Simulation summary

With r2SCAN+rVV10, we obtain for the reaction Ru(dmbd)(CO)3 → Ru(dmbd)(CO)2* + CO* (dissociative adsorption; dmbd = 2,3-dimethylbutadiene) on bare TiN(100) (1.16 nm² cell) (remark: not checked against measurements; a further reaction gives a lower product) an overall reaction energy, from the separated reactants to the product of -1.27 eV.
With optB88-vdW//rev-vdW-DF2, we obtain for the reaction Ru(dmpd)2* → Ru(dmpd)* + dmpd* on Ru(0001) (dmpd: 2,4-dimethylpentadienyl) (remark: this method puts whole depositions too far uphill) a reaction energy for separately adsorbed reactants and products of -3.02 eV.
With r2SCAN+rVV10//rev-vdW-DF2, we obtain for the reaction ring-C6* → chain-C6* on Ru/Si-terminated CsCl-type RuSi(110) (chain-C6: a chain of bare carbon atoms, ring-C6: a ring of bare carbon atoms) (remark: not checked against measurements; the surface itself rearranges) a reaction energy for separately adsorbed reactants and products of 0.19 eV.
Calculations on the reaction O-H* + MoO2Cl2 → O-MoO2Cl* + HCl on amorphous Ta2O5 surface with an OH density of 4.7 nm⁻² (1.27 nm² surface unit cell) with rev-vdW-DF2//r2SCAN+rVV10 (remark: not checked against measurements; one patch of a glass that a learned potential made; other bonds change too; the slab has a lower form) yield an energy of the adsorbed products relative to the separated reactants of -1.18 eV, a reaction energy between isolated reactants and isolated products of -0.83 eV and a ΔE_des (gaseous product) of 0.35 eV.
With optB88-vdW//rev-vdW-DF2, we obtain for the reaction Ru(acac)3* → Ru(acac)2* + acac* on Al-terminated RuAl(100) (acac: acetylacetonate) (remark: this method puts whole depositions too far uphill) a reaction energy for separately adsorbed reactants and products of -4.34 eV.
Calculations on the reaction CCHCO* → CHC* + CO* on Ir(211) with RPBE//rev-vdW-DF2 (remark: not checked against measurements) yield a reaction energy for separately adsorbed reactants and products of -1.44 eV.
With optB88-vdW//rev-vdW-DF2, we obtain for the surface reaction AlF* + H* = Al* + HF* on the Al/Rh-terminated (110) facet of RhAl (remark: this method puts whole depositions too far uphill) a reaction energy for separately adsorbed reactants and products of 2.50 eV.
With rev-vdW-DF2, we obtain for the reaction Si3H8* + Cl* → SiH3SiH2SiH2* + HCl* on Ni-terminated δ-Ni2Si(100) (axes b < a < c) (remark: not checked against measurements; an adsorbate has partly split) a reaction energy for separately adsorbed reactants and products of 0.39 eV.
Calculations on the reaction cyclo[SiSiSi]* → SiSiSi* on Mo(321) with r2SCAN+rVV10//rev-vdW-DF2 (remark: not checked against measurements; an adsorbate's atoms are at most weakly bonded to each other) yield a reaction energy for separately adsorbed reactants and products of -1.67 eV.
With optB88-vdW//rev-vdW-DF2, we obtain for the decomposition of adsorbed CHNH to adsorbed HCN and adsorbed H on the silicon-terminated (10-11) face of hexagonal MoSi2 (remark: not checked against measurements) a reaction energy for separately adsorbed reactants and products of 0.01 eV.
With optB88-vdW//rev-vdW-DF2, we obtain for the reaction AlI* → Al* + I* on Al-terminated γ-TiAl(110) (remark: this method puts whole depositions too far uphill) a reaction energy for separately adsorbed reactants and products of 0.74 eV.
Calculations on the reaction SiI* + H* → HI* + Si* on Si-terminated TaSi2(10-12) with optB88-vdW//rev-vdW-DF2 (remark: not checked against measurements) yield a reaction energy for separately adsorbed reactants and products of 1.25 eV.